Computed values

Sr2Ir3Zn9 (C2/c) by r2SCAN meta-GGA => Zn–Zn nearest-neighbor distance 2.53 Å, NN Ir–Zn separation 2.58 Å, NN Sr–Zn separation 2.99 Å
Zr2TiNi4Sb4 (I-42m) by r2SCAN meta-GGA => NN Ti–Ni separation 2.49 Å, NN Ni–Sb separation 2.58 Å, NN Zr–Ni separation 2.59 Å
Ga<sub>5</sub>Pt<sub>3</sub>La<sub>2</sub> (Ibam, #72) by r2SCAN meta-GGA => NN Pt–Ga separation 2.52 Å, NN La–Pt separation 3.20 Å
SrErF5 (C2/c) by r2SCAN meta-GGA => NN Er–F separation 2.21 Å, NN Sr–F separation 2.53 Å
Sn<sub>3</sub>Zn<sub>5</sub>Sr<sub>2</sub> (P4mm, #99) by r2SCAN meta-GGA => Zn–Zn nearest-neighbor distance 2.58 Å, NN Zn–Sn separation 2.69 Å, NN Sr–Sn separation 3.44 Å
SnLa<sub>5</sub>Se<sub>4</sub> (I4/m, #87) by r2SCAN+rVV10 => NN La–Se separation 3.07 Å, NN La–Sn separation 3.09 Å
C15H18O5 (P21) by r2SCAN+rVV10 => NN H–O separation 0.97 Å, NN C–H separation 1.08 Å, NN C–O separation 1.23 Å, C–C nearest-neighbor distance 1.36 Å
Ag13Au2 (P-1) by r2SCAN meta-GGA => Ag–Ag nearest-neighbor distance 2.89 Å, NN Ag–Au separation 2.89 Å
Sn<sub>2</sub>RuSc (I4/mmm, #139) by r2SCAN meta-GGA => NN Ru–Sn separation 2.69 Å, NN Sc–Ru separation 2.84 Å, Sn–Sn nearest-neighbor distance 3.12 Å
HfP2S6 (P42/m) by r2SCAN meta-GGA => NN P–S separation 2.01 Å, NN Hf–S separation 2.58 Å
BiZr (Cmcm, #63) by r2SCAN meta-GGA => NN Zr–Bi separation 2.91 Å
HfCuKTeSe<sub>2</sub> (P2<sub>1</sub>/m, #11) by r2SCAN+rVV10 => NN Cu–Se separation 2.45 Å, NN Cu–Te separation 2.61 Å, NN Hf–Se separation 2.67 Å, NN K–Se separation 3.23 Å
Zn<sub>2</sub>La<sub>8</sub>Ge (C2/m, #12) by r2SCAN meta-GGA => NN La–Zn separation 3.04 Å, NN La–Ge separation 3.16 Å
UAc<sub>2</sub>RbS<sub>6</sub> (R3, #146) by r2SCAN+rVV10 => NN U–S separation 2.62 Å, NN Ac–S separation 2.92 Å, NN Rb–S separation 3.14 Å
Ga<sub>3</sub>Ru<sub>2</sub>Co (P4/mmm, #123) by r2SCAN meta-GGA => NN Co–Ga separation 2.52 Å, NN Ru–Ga separation 2.57 Å
LiTb2CuO2Se2 (P-4m2) by r2SCAN meta-GGA => NN Tb–O separation 2.25 Å, NN Cu–Se separation 2.49 Å, NN Li–Se separation 2.49 Å